DFT results

At the HSE06 hybrid DFT level, a Hg-on-Al substitution (Hg_Al) (next to 8 Al and 4 Nb) in tetragonal Al12NbTaTi2 (P4/mmm) (Hg doping level: 2.08%) shows a density of states within about 0.4 eV of the Fermi level of 0.247 states/eV per atom.